## MoSi2 (I4/mmm), C11b structure, under a constant hydrostatic pressure of 8 GPa, in shear on (110) along [1-11], other stresses relaxed, stress and strain counted from the hydrostatic state
RPBE results
true shear stress τ at γ = 21%: 29.2 GPa
true shear stress τ at γ = 24.5%: 30.3 GPa
true shear stress τ at γ = 28%: 29.9 GPa
true shear stress τ at γ = 31.5%: 27.3 GPa

## cubic gold (Au) (Fm-3m), in shear on (110) along [1-10], other stresses relaxed
DFT (r2SCAN) results
remark: so low a stress is rough, and there may be a later peak
true shear stress τ at γ = 17.5%: 0.76 GPa
true shear stress τ at γ = 21%: 0.69 GPa
true shear stress τ at γ = 24.5%: 0.54 GPa

## orthorhombic nickel monosilicide (NiSi) (Pnma), MnP-type structure, axes b < a < c, in shear on (010) along [100], other stresses relaxed
DFT (r2SCAN) results
remark: not well converged with the k-mesh, so an early peak may not be real
true shear stress τ at γ = 1.4%: 1.96 GPa
true shear stress τ at γ = 3.5%: 4.85 GPa
true shear stress τ at γ = 7%: 9.32 GPa
true shear stress τ at γ = 10.5%: 13.2 GPa
true shear stress τ at γ = 14%: 15.7 GPa
true shear stress τ at γ = 15.2%: 16.1 GPa

## GaN (P63mc), wurtzite structure, under a constant hydrostatic tension of 2 GPa, in shear on (0001) along [1-100], other stresses relaxed, stress and strain counted from the hydrostatic state
DFT (r2SCAN) results
true shear stress τ at γ = 35.9%: 20.9 GPa

## GaAs (F-43m), in shear on (110) along [001], other stresses relaxed
DFT-PBEsol results
true shear stress τ at γ = 1.4%: 0.79 GPa
true shear stress τ at γ = 3.5%: 1.92 GPa
true shear stress τ at γ = 7%: 3.83 GPa
true shear stress τ at γ = 10.5%: 5.69 GPa
true shear stress τ at γ = 14%: 7.42 GPa
true shear stress τ at γ = 17.5%: 8.97 GPa

## cubic aluminum arsenide (AlAs) (F-43m), in shear on (111) along [11-2], other stresses relaxed
DFT-PBEsol results
true shear stress τ at γ = 1.4%: 0.44 GPa
true shear stress τ at γ = 3.5%: 1.05 GPa
true shear stress τ at γ = 7%: 1.95 GPa
true shear stress τ at γ = 10.5%: 2.71 GPa
true shear stress τ at γ = 14%: 3.33 GPa
true shear stress τ at γ = 17.5%: 3.83 GPa

## cubic tungsten (W) (Im-3m), under a constant hydrostatic tension of 2 GPa, in shear on (112) along [-1-11], other stresses relaxed, stress and strain counted from the hydrostatic state
DFT (r2SCAN) results
true shear stress τ at γ = 19.2%: 18.5 GPa
true shear stress τ at γ = 21%: 17.8 GPa

## hexagonal ruthenium (Ru) (P63/mmc), in shear on (10-10) along [0001], other stresses relaxed
DFT-PBEsol results
true shear stress τ at γ = 14%: 19.8 GPa
true shear stress τ at γ = 14.9%: 19.2 GPa
true shear stress τ at γ = 15.8%: 17.6 GPa
true shear stress τ at γ = 17.5%: 10.8 GPa